Computed values

monoclinic O₅Pb₂W (space group C2/m) was studied in DFT-PBE, where its mean distance from W to its 4 nearest neighbours equals 1.802 Å.